Calculated properties

r2SCAN run on Cr1 F2 O1 (space group P4/mmm) (remark: not the ground state) finished: volume = 12.9 Å³ per atom